Computed values

1. Pb3Pt2Se3Te2 (R-3m, rhombohedral): r2SCAN meta-GGA average volume per atom 25.7 Å3/atom
2. Zr3S3Se2Te (P3m1, trigonal): HSE06+D3(BJ) calculated energy gap 0.00 eV
3. CSi3 (Pmmn, orthorhombic): HSEsol calculated energy gap 0.00 eV
4. intermetallic WZnAl2 (Pmm2, orthorhombic): r2SCAN meta-GGA density of states within about 0.2 eV of the Fermi energy 0.405 states/eV per atom, average v_F 5.012 10⁵ m/s, ΔE (vs. I4/mmm phase) 128.8 meV per atom